Computed values

Q: What does SCAN give for NaLiSe (P4/nmm, no. 129)?
A: The calculated electronic band gap is 3.1 eV.